Computed values

PdCu4As [F-43m]
functional: HSE06
ΔHf: 0.0 eV/atom

Cu2ZnGeSe2Te2 [Fmm2]
functional: HSE06
remark: doubtful: it includes the strain energy of another functional's geometry
ΔHf: -0.4 eV/atom

ScHf4N4 [I4/m]
functional: optB88-vdW
ΔHf: -1.8 eV/atom

ZnIn3SbTe4 [P1]
functional: PET-OMat-S+D3(BJ) (machine-learned potential)
ΔHf: -0.3 eV/atom

RbLiI2O6 [Pm]
functional: SevenNet-l3i5 (machine-learned potential)
ΔHf: -0.9 eV/atom

Nb4RuAlN2 [P-6m2]
functional: HSE06
remark: doubtful: it includes the strain energy of another functional's geometry
ΔHf: -0.7 eV/atom

Rb4H4TeS3 [Cm]
functional: HSE06
ΔHf: -0.6 eV/atom

W6PtGa [Pm-3]
functional: OFR2
ΔHf: 0.0 eV/atom

TaFeRh2 [P4/mmm]
functional: LDA
remark: doubtful: it includes the strain energy of another functional's geometry
ΔHf: -0.4 eV/atom

Sr4MgO5 [I4/mmm]
functional: PBEsol
ΔHf: -2.7 eV/atom

ordered Zn0.5Hg0.5Te [P3m1]
functional: PBEsol
ΔHf: -0.3 eV/atom

Ag3TaSSe3 [R3m]
functional: r2SCAN+D3(BJ)-ATM+SOC
ΔHf: -0.5 eV/atom

NbPd5Zn [P4/mmm]
functional: TPSS
ΔHf: -0.4 eV/atom

SnPbSi2Te6 [P312]
functional: r2SCAN+rVV10
ΔHf: -0.2 eV/atom

Y5GaN6 [P2/m]
functional: MACE-MPA-0 (machine-learned potential)
ΔHf: -1.4 eV/atom

In3AlAs4 [P3m1]
functional: AM05
ΔHf: -0.3 eV/atom

TaRuIrAl [Pmmm]
functional: SOGGA
ΔHf: -0.6 eV/atom

RaTe2 [C2/c]
functional: r2SCAN
ΔHf: -1.3 eV/atom

InGeSb2 [R-3m]
functional: OFR2
ΔHf: 0.1 eV/atom

SrLiSF [P4/nmm]
functional: PET-MAD-S 1.6 (machine-learned potential)
ΔHf: -2.8 eV/atom

Li3POSe3 [Cm]
functional: PBEsol
ΔHf: -1.1 eV/atom

ordered HgSe0.5S0.5 [C2/m]
functional: PBEsol
ΔHf: -0.1 eV/atom

ZrCoCuZn [F-43m]
functional: r2SCAN
ΔHf: -0.2 eV/atom

LaTaN2O [Pmc21]
functional: WC
ΔHf: -2.1 eV/atom

CsRbLiRhBr6 [P3m1]
functional: r2SCAN
ΔHf: -1.5 eV/atom

MgCd4S3Te2 [R3m]
functional: LDA
ΔHf: -0.6 eV/atom

Rh4NiAu [P4/mmm]
functional: LDA
ΔHf: 0.1 eV/atom

LaCuZn2 [R3m]
functional: PBEsol
ΔHf: -0.2 eV/atom

K2MgSnS4 [I-42m]
functional: HSE06
remark: doubtful: it includes the strain energy of another functional's geometry
ΔHf: -1.1 eV/atom

HgCN2 [P21/c]
functional: LDA
remark: doubtful: it includes the strain energy of another functional's geometry
ΔHf: 0.3 eV/atom
experiment: HgCN2 (phase not stated): formation enthalpy 276 kJ/mol (298 K)

WPt3 [P4/mmm]
functional: PET-MAD-S 1.6 (machine-learned potential)
ΔHf: -0.2 eV/atom

Sc2AlN3 [P-3m1]
functional: PET-OMAD-S (machine-learned potential)
ΔHf: -1.8 eV/atom